Computed values

Crystal	Space group	System	Functional	Remark	Result
CH₃OH_ads → CH₃O_ads + H_ads step on the Ru/Si-terminated surface of CsCl-type RuSi(110)	-	-	optB88-vdW//rev-vdW-DF2	not checked against measurements	reaction energy (each species adsorbed separately) -0.33 eV
ferroelectric o-phase (Pca21) Hf₀.₅Zr₀.₅O₂ (001) layer between two grounded Mo (110) contacts	-	single-domain ordered alloy film of 8 cation planes, atomically sharp contacts to bcc molybdenum strained to match it, P with respect to cubic fluorite, 1/2 additional oxygen per outermost cation at the upper contact, polarized toward the lower contact	PBEsol on r2SCAN+rVV10 geometries	not checked against measurements	shift of the top interface's electron barrier from the stoichiometric interface's -0.20 eV
H interstitial in amorphous In-Ga-O (In:Ga = 1:5)	-	realization no. 6 of the 180-atom cell	HSE06 (relaxed in HSE06) + transition-state theory with r2SCAN prefactors	a learned potential made the glass; the activation energy is too high, to judge by measurements	log10 of the defect's diffusivity in cm²/s (at 100 °C, Fermi level at the conduction band minimum, with trapping at charge -1) -22.0; log10 of the defect's diffusivity in cm²/s (at 200 °C, Fermi level at the conduction band minimum, with trapping at charge -1) -17.6; log10 of the defect's diffusivity in cm²/s (at 300 °C, Fermi level at the conduction band minimum, with trapping at charge -1) -14.8; log10 of the defect's diffusivity in cm²/s (at 400 °C, Fermi level at the conduction band minimum, with trapping at charge -1) -12.7
La2Zn17	R-3m	r2SCAN structure	r2SCAN + Boltzmann transport with a constant mean free path	this method missed its lab check; the bands' parts of the mean Hall coefficient nearly cancel, so unequal scattering could change even its sign	apparent carrier density from the size of the mean Hall coefficient at 295 K 2.08 ×10²² cm⁻³; Hall mobility at 295 K per nm of mean free path 1.38 cm²/(V s)
the aqueous cleavage of the Si-O bond of Si(OSiH3)2(OH)-OSiH3 (a cluster model of SiO2) by HF with H3O⁺	-	3 further explicit waters, etchant at 1 mol/L, its parts already together, associative path	PBE0-D3(BJ)/SMD//B3LYP-D4	this method missed its lab check; the change with temperature is unreliable	log10 of the Eyring rate per bond in s⁻¹ (80 °C, 1 mol/L of preassociated etchant) 0.1
bare Ru(0001)	-	reaction HfCp2Cl2 → C10H9Cl2Hf* + H* (by C-H scission; HfCp2Cl2 = dichlorobis(cyclopentadienyl)hafnium) at a full inhibitor layer of butanethiol (bound by BuSH → C4H9S* + ½ H2; 5.7 per nm²), 1.57 nm² cell	rev-vdW-DF2//r2SCAN+rVV10	not checked against measurements; a surface atom is drawn up, over an unknown barrier; from a constrained structure, not a true saddle; the inhibitors move aside, over an unknown barrier	transition-state energy (relative to the separated reactants) 6.63 eV; activation barrier (from the adsorbed state) 7.13 eV; shift of the transition-state energy by the inhibitor (inhibited less uninhibited surface, each at its best site) 8.24 eV
vapor-phase Sn(OH)₂ splitting into neutral Sn(OH) and OH fragments	-	-	CCSD(T)//ωB97X-D3(BJ)	not checked against measurements	bond dissociation energy at 0 K 4.15 eV
reaction CO* → C* + O* on Al-terminated θ-CuAl2(001) precovered with 10.9 O per nm²	-	1.46 nm² surface supercell	rev-vdW-DF2	the layer has a lower arrangement that the search missed; the saddle has no imaginary mode on a rigid slab; the surface itself rearranges; the layer rearranges into a higher form than its reference, and a lower one may exist; may include a further rebuilding of the surface; the saddle is mainly another motion than the bond's breaking	C-O distance in the transition state (breaking bond) 1.43 Å; net Bader charge on the adsorbate in the transition state -2.45 e; zero-point correction to the forward barrier -0.02 eV
dissociative electron attachment to gas-phase WH₂Cl₄ yielding WH₂Cl₃⁻ + Cl	-	-	B2GP-PLYP-D3(BJ)//ωB97X-D3(BJ)	not checked against measurements	thermochemical threshold energy at 0 K 0.62 eV
amorphous Ga-Zn-O with Ga:Zn = 5:1	-	Ga atom (bonded to 5 O; 3.17 Å from the defect) at an O vacancy holding one H (charge -1; as H on metal; the missing O was bonded to 3 Ga; nearest metals Ga at 1.5 Å, Ga at 1.7 Å, Ga at 2.1 Å, Ga at 3.2 Å and Ga at 3.4 Å)	r²SCAN	not checked against measurements; a learned potential made the glass; metals trap two of the electrons, and in HSE06 such forms are almost never as stable as charge +1; without the cell's charged background, about 0.2 eV higher per unit of positive charge; with the core hole its sign may differ	initial-state Ga 1s binding-energy shift (relative to its element's mean in the defect-free film) -0.43 eV; initial-state Ga 1s binding-energy shift (relative to the same atom without the defect) -0.45 eV
amorphous InGaZnO4 with 6.9 OH per nm²	-	Cl atom (bonded to Si; one of 2 alike) of intact adsorbed Si2Cl6, coverage 0.86 per nm²	r2SCAN+rVV10	one small patch, and a learned potential made the glass; the surface is metastable, as it has a lower form; at best metastable, as a reacted form is lower; a bond of the surface opens	bond length Cl-Si 2.05 Å; height above the adsorbate-free surface's top heavy atom 3.4 Å
iridium in place of aluminum at an asymmetric 52.2° Σ75 (3 4̄ 0)/(2 1̄1 10) grain boundary in IrAl with the CsCl structure	-	lowest-energy configuration found, 5.95 antisites/nm²	PBEsol + Landauer transport	the same calculation in r2SCAN missed its lab check on pure metals' clean boundaries; includes any change in the boundary's own structure; may not be converged	specific resistance added to the clean boundary's -0.66 fΩ m²
HfO₂ with the monoclinic P21/c structure and 12.5% cationic substitution by Ti	-	in-plane cell vectors of the polar phase's (111) plane scaled by 0% biaxial strain, own orientation of lowest energy, one special quasi-random Hf₂₈Ti₄O₆₄ cell	r2SCAN+rVV10	the monoclinic phase is strongly distorted	volume per cation site 34.30 Å³; mean in-plane stress (positive if tensile) 1.7 GPa
wurtzite AlN	-	Y substitutional on Al, defect charge q = 0, n_def = 1 × 10^20 cm^-3, T = 300 K, RTA solution	HSE06 (partly with r2SCAN force constants) + T-matrix and Boltzmann transport	the same calculation in r2SCAN missed its lab check	phonon frequency (below which 50% of the heat is carried) 6.0 THz; phonon mean free path (below which 50% of the heat is carried) 76 nm
Ge	Fd3̄m	strained along the (110) plane normal, no lateral cell relaxation	RPBE	not checked against measurements	ideal strength in uniaxial strain (first peak of the true stress) 11.9 GPa; engineering tensile strain at the peak stress 24 %
TiSi₂	Fddd	bromine trapped by the titanium vacancy, Br with 4 Ti and 10 Si neighbors, one Si leaving its site to form the antisite Si_Ti	r²SCAN	-	Bader charge of Br -0.70 e; Bader volume of Br 19.2 Å³
the gas-phase reaction InH2(NMe2) → InH + HNMe2	-	-	transition-state theory on ωB97M-V//PBE0-D3(BJ)	not checked against measurements	log10 of the high-pressure rate constant in s⁻¹ (200 °C) -9.5; log10 of the high-pressure rate constant in s⁻¹ (300 °C) -5.4; log10 of the high-pressure rate constant in s⁻¹ (400 °C) -2.5
NbPd2	Immm	-	PBEsol + Boltzmann transport	the same calculation in r2SCAN missed its lab check	electron mean free path at 295 K, as ρλ over the phonon-limited resistivity (along a) 6.85 nm; electron mean free path at 295 K, as ρλ over the phonon-limited resistivity (along b) 8.17 nm; electron mean free path at 295 K, as ρλ over the phonon-limited resistivity (along c) 8.12 nm; current-weighted electron mean free path at 295 K (along a) 8.26 nm; current-weighted electron mean free path at 295 K (along b) 8.58 nm; current-weighted electron mean free path at 295 K (along c) 9.15 nm
EtOH adsorbed on α-cristobalite SiO2(101) with 4.9 F per nm²	-	associative (non-dissociative) adsorption at 0.61 nm⁻²	CCSD(T)-corrected RPA+rSE//r2SCAN+rVV10	not checked against measurements	adsorption energy (negative if bound) -0.42 eV
gaseous MoO(NH2)	-	name: amidooxomolybdenum	B2GP-PLYP-D3(BJ)//ωB97X-D3(BJ)	the doublet is spin-contaminated, so the true gap may differ much	electronic energy of the doublet relative to the quartet 0.55 eV
free-standing defect-free h-BN monolayer with one Ir adatom, at 6% biaxial tensile strain	-	-	r2SCAN+rVV10	this method missed its lab check	binding energy (at its deepest site, against the free atom, positive if bound) 1.51 eV; energy relative to the free atom (at the transition state for passing through) 0.58 eV; energy relative to bulk Ir (at its deepest site) 6.07 eV; energy relative to bulk Ir (at the transition state for passing through) 8.16 eV
isolated xenon atom on freestanding graphene with a one-ring, six-atom nanopore whose 6 rim carbons are replaced by oxygen	-	-	RPBE-D3(0) on r2SCAN+rVV10 geometries	r2SCAN+rVV10 missed its lab check on the few such cases measured; partly strain, at r2SCAN+rVV10's lattice constant	energy relative to the free gas (at the transition state for passing through) 1.86 eV; barrier to pass through the sheet from its physisorption well 2.01 eV
amorphous Al2O3 on amorphous InGaZn4O7	-	mean line of the regular In atoms inside the amorphous InGaZn4O7 in a stack	PBEsol on HSE06 geometries	one small model of the interface	standard deviation over atoms of the initial-state In 3d shift 0.33 eV
amorphous Ga-Zn oxide (Ga:Zn = 1:1)	-	Zn atom (neighbours O at 1.91, 1.92, 2.01 and 2.02 Å; nearest metal Ga at 2.94 Å; 3.72 Å from the defect) at an O vacancy holding one H (charge 0; as H on metal; the missing O was bonded to 2 Ga and 2 Zn; nearest metals Ga at 1.8 Å, Ga at 1.8 Å, Zn at 2.3 Å, Zn at 2.3 Å and Zn at 3.5 Å)	LAK on r2SCAN geometries	a learned potential made the glass; this form is never the stable one in HSE06	net s spin on the atom (in its PAW sphere) 0.003 electrons; net p spin on the atom (in its PAW sphere) 0.003 electrons; net d spin on the atom (in its PAW sphere) 0.002 electrons
SiH₄ on the 2×1 reconstructed Si(100) surface terminated by one Br per dimer atom	-	associative (non-dissociative) adsorption at 0.85 nm⁻²	RPA+rSE@PBEsol//r2SCAN+rVV10	not checked against measurements	adsorption energy (negative if bound) -0.15 eV
CH₃CH(CH₃)NCCHNC(CH₃)CH₃ on the Co/Si-terminated (100) surface of CoSi	-	-	detailed balance with unit sticking on RPBE//rev-vdW-DF2	the same calculation in rev-vdW-DF2 missed its lab check on binding energies	log10 of the desorption rate constant in s⁻¹ (200 °C) 9.7; log10 of the desorption rate constant in s⁻¹ (300 °C) 11.8; log10 of the desorption rate constant in s⁻¹ (400 °C) 13.2
single gas-phase pair of neutral Co and I atoms	-	lowest state found, head-on (180° c.m. scattering), c.m. energies	scalar-relativistic LDA	not checked against measurements	distance of closest approach (at 1000 eV) 0.622 Å; distance of closest approach (at 3000 eV) 0.4487 Å
unsupported (211) nanosheet comprising 5 cationic layers of antipolar Pbca-ZrO₂	-	Miller indices referred to a 10.1 × 5.3 × 5.1 Å cell, 8 H₂O adsorbed per 91 Å² surface cell on each side	r2SCAN+rVV10	not checked against measurements	mean bond length of O bound to 3 cations (at the surface) 2.13 Å; mean Bader charge of O bound to 3 cations (at the surface) -1.31 e; mean bond length of O bound to 4 cations (at the surface) 2.18 Å; mean Bader charge of O bound to 4 cations (at the surface) -1.34 e; mean bond length of OH bound to 1 cation (at the surface) 2.17 Å; mean Bader charge of OH bound to 1 cation (at the surface) -0.70 e
bare tetragonal SrTiO3(001), TiO2-ended	-	surface Sr atom (bonded to 12 O; 1.8 Å below the surface's top heavy atom; one of 8 alike)	PBEsol ΔSCF on r2SCAN+rVV10 geometries	its lab check passed, but had no case like this; the real surface's full reconstruction is left out; its calibration, in a metal, may not carry over	core-level Sr 3d5/2 binding energy (from the vacuum level, calibrated to one measured line) 137.67 eV
intermediate in the gas-phase exchange of ligands between RhCl(PF₃)₂ and Al(CH₃)₃ to give Rh(CH₃)(PF₃)₂ and Al(CH₃)₂Cl	-	spin singlet, original and newly formed bonds coexisting	PBE0-D3(BJ)//ωB97X-D3(BJ)	not checked against measurements	enthalpy at 298 K relative to the separated reactants -166.8 kJ/mol
gas-phase reaction BiH2Me → BiH2 + Me	-	-	a collision-limit estimate on ωB97M-V//PBE0-D3(BJ)	not checked against measurements	log10 of an upper bound on the high-pressure rate constant in s⁻¹ (200 °C) -4.9; log10 of an upper bound on the high-pressure rate constant in s⁻¹ (300 °C) -1.0; log10 of an upper bound on the high-pressure rate constant in s⁻¹ (400 °C) 1.7
ferroelectric LiNbO3	R3c	Ru on Nb's site	r2SCAN with HSE06 band edges	such peaks were too low in GaN	emission peak if radiative (hole capture at charge -1) 2.42 eV